Simulation summary

a-InGaZnO4 cooled at a rate of 270 × 10¹² K/s, O atom (neighbours Ga at 1.85 Å (which has 4 O), In at 2.11 Å (5 O), In at 2.13 Å (5 O); 2.42 Å from the defect) at an O vacancy (charge +2; the missing O was bonded to 1 In, 1 Ga and 2 Zn; nearest metals Ga at 2.2 Å, In at 2.4 Å, Zn at 2.7 Å, Zn at 2.9 Å and Ga at 3.3 Å), smeared by 1 eV, energy axis anchored to the peak position measured for ZnO; r2SCAN with a full core hole (remark: such values missed their lab check; a learned potential made the glass); onset of the O K-edge absorption (where the cross-section reaches 0.25 Mb): 531.57 eV; centroid of the O K-edge absorption (over 528 to 548 eV): 538.18 eV; peak energy of the O K-edge absorption (1st of 4 peaks): 532.6 eV; peak energy of the O K-edge absorption (2nd of 4 peaks): 533.9 eV; peak energy of the O K-edge absorption (3rd of 4 peaks): 538.8 eV; peak energy of the O K-edge absorption (4th of 4 peaks): 546.3 eV